structural model 2 of the Si(001)/SiO2 interface, Si dangling bond (backed by three Si, a model of the Pb1 centre) near the interface, 1.1 Å into the Si from interface 2, total charge -1, reaction: Si-H + H in a bond of the channel → bare Si + H2 by HSE06 (remark: one path at one site in one model; the bonds that change differ from those named; this method missed its lab check) => energy of the initial state relative to the neutral dangling bond alone, H2 in the gas and an electron at the conduction edge of Si 0.31 eV, energy of the transition state relative to the neutral dangling bond alone, H2 in the gas and an electron at the conduction edge of Si 0.99 eV, energy of the final state relative to the neutral dangling bond alone, H2 in the gas and an electron at the conduction edge of Si 0.29 eV